With harmonic transition-state theory on RPBE//rev-vdW-DF2, we obtain for CCHCHC(a) → CHCHC(a) + C(a) on the ruthenium (0001) surface a log10 k$_{f}$(200 °C) in s⁻¹ of -1.0, a log10 k$_{f}$(300 °C) in s⁻¹ of 1.5, a log10 k$_{f}$(400 °C) in s⁻¹ of 3.2 and a log₁₀(k_−1/s⁻¹), reverse step, per site with θ = 1 for each reacting adsorbate, T = 300 °C of 4.0.
Calculations on the surface reaction MoF$_{6}$(ads) + Si(ads) → MoF$_{5}$(ads) + SiF(ads) on Mo(110) with harmonic transition-state theory on optB88-vdW//rev-vdW-DF2 (remark: the same calculation in rev-vdW-DF2 missed its lab check on barriers; an adsorbed state has a lower form, perhaps behind a barrier; only an estimate, as no saddle converged; further bonds break past the saddle) yield a log10 k$_{fwd}$ (s⁻¹ per site, unit coverages) at 200 °C of 7.4, a log10 k$_{fwd}$ (s⁻¹ per site, unit coverages) at 300 °C of 8.4 and a log10 k$_{fwd}$ (s⁻¹ per site, unit coverages) at 400 °C of 9.1.